hybrid DFT (HSE06) run on InGa2AlP4 (space group P3m1), neutral Vac_Al center, 32-atom cell (remark: doubtful) finished: total spin magnetic moment of the cell = 0.500 Bohr magnetons, largest atomic spin magnetic moment = 0.075 Bohr magnetons
PET-OMat-S (machine-learned potential) run on CoNiGeSi (space group Pmm2) (remark: doubtful: it relaxed to a cell whose proportions differ from the given one's by over 8%; without LO-TO splitting) finished: highest-frequency Γ mode without LO–TO splitting = 342 1/cm
DFT (r2SCAN) run on Au3Ag3Ga (space group P6_3/m), Ge_Ga center, 1 in 4 finished: a-axis length = 7.646 Å, lattice parameter c = 4.769 Å, average distance from the dopant site to its 12 nearest neighbors = 2.892 Å, relative change in volume per atom = 0.435 %
DFT (r2SCAN) run on Mg2Rh5GaB2 (space group P4/mbm), Pb_Ga center, 1 in 4 finished: substitution energy = 2.17 eV